Q: What does r2SCAN ΔSCF on r2SCAN+rVV10 geometries give for a C atom (bonded to H, 2 C and Hf; one of 5 alike) of intact adsorbed HfCp(NMe2)3 on amorphous InGaZnO4 with 6.9 OH groups/nm² (coverage 0.86 per nm²) (remark: its lab check passed, but had no case like this; one small patch, and a learned potential made the glass; the surface is metastable, as it has a lower form)?
A: The C 1s binding energy (referenced to the vacuum level of the adsorbate-free surface, calibrated to one measured line) is 289.53 eV.

Task: estimate the r2SCAN+rVV10 result for an inhibitor layer of iodoethane (bound by EtI → C2H5* + I*) on amorphous HfO2 with 6.7 OH per nm² (1.19 nm² cell, 0.8 molecules per nm²) (remark: one patch of a glass that a learned potential made).
Answer: van der Waals surface coverage 0.26, widest opening diameter 7.4 Å and average adsorbate height above the surface (to the top atom of each molecule) 1.5 Å